Computed values

When Cr₃P (I4̄2m) ((110) biaxial strain, ε∥ = -3%, ε⊥ = 0) is calculated with GGA-PBE, the nearest-neighbor distance averaged over all atoms is 2.253 Å, the minimum distance from Cr to its nearest neighbors is 2.206 Å and the longest Cr–neighbour distance in the first coordination sphere is 2.917 Å. We ran r²SCAN on PdS2 (Pa-3) (on the lattice of PdSe2) and found that its nearest-neighbor distance averaged over all atoms is 2.251 Å and its average distance from the S site to its 4 nearest neighbors is 2.508 Å. When TiSiC₂ (P3m1) ((0001) biaxial strain, ε∥ = +2%, ε⊥ = 0) is calculated with GGA-PBEsol, the nearest-neighbor distance averaged over all atoms is 1.956 Å, the minimum distance from C to its nearest neighbors is 1.905 Å and the longest C–neighbour distance in the first coordination sphere is 2.088 Å. When Sn3S5Se (P3m1) (+3% uniaxial strain along [0001], other dimensions held) is calculated with PBE+D3(BJ), the nearest-neighbor distance averaged over all atoms is 2.602 Å, the minimum distance from Se to its nearest neighbors is 2.686 Å and the longest Se–neighbour distance in the first coordination sphere is 2.686 Å. When CuGaS₂ (P3m1) is calculated with GGA-PBEsol (remark: doubtful), the nearest-neighbor distance averaged over all atoms is 2.229 Å and the minimum distance from S to its nearest neighbors is 2.201 Å. We ran PBE+D3(BJ) on W₄Se₇Te (P3m1) ((0001) biaxial strain, ε∥ = -4.5%, ε⊥ = 0) and found that its nearest-neighbor distance averaged over all atoms is 2.527 Å, its minimum distance from Se to its nearest neighbors is 2.506 Å and its longest Se–neighbour distance in the first coordination sphere is 2.514 Å. We ran GGA-PBE on GeSiO4 (C2221) (remark: doubtful) and found that its nearest-neighbor distance averaged over all atoms is 1.655 Å. We ran GGA-PBE on YScN₂ (P4/mmm) (under +3.6% shear between [001] and [110]) and found that its nearest-neighbor distance averaged over all atoms is 2.361 Å, its minimum distance from N to its nearest neighbors is 2.361 Å and its longest N–neighbour distance in the first coordination sphere is 2.368 Å.